Computed values

crystal  space group  case  functional  remark  result
B3As2Sb  I-4m2, tetragonal  -  GW (G0W0 from PBEsol)  -  theoretical energy gap 1.33 eV
InKSiGeO6  C2, monoclinic  -  DFT-LDA  -  formation energy per atom -2.40 eV atom⁻¹
Al2Pt2LaCd  P-3m1, trigonal  -  mBEEF  -  density of electronic states g(E) within roughly 0.2 eV on either side of the Fermi level 0.412 states/eV per atom
TiZrGe2O8  Immm, orthorhombic  P = 5 GPa  rigid-ion Morse (force field)  without LO-TO splitting  maximum zone-center phonon frequency (no LO-TO splitting) 1036 cm-1
CoC2N2S2  C2/m  at 1 GPa  rVV10  doubtful; without LO-TO splitting  maximum zone-center phonon frequency (no LO-TO splitting) 2117 cm-1
HfMgO3  R32, rhombohedral  -  r2SCAN meta-GGA  without LO-TO splitting  maximum zone-center phonon frequency (no LO-TO splitting) 768 cm-1
RuMo2Nb3  P4/mmm, tetragonal  -  optB88-vdW  -  density of electronic states g(E) within roughly 0.2 eV on either side of the Fermi level 0.735 states/eV per atom
CF5NS2  P-1, triclinic  P = 3 GPa  rVV10  without LO-TO splitting  maximum zone-center phonon frequency (no LO-TO splitting) 1885 cm-1